crystal	symmetry	functional	magnetic moment per atom [μB/atom]
cubic SrCu3Sn4O12	Im-3, cubic	vdW-DF2	0.15
Fe2PtMn2Ni2	C2/m	GGA-PBEsol	1.86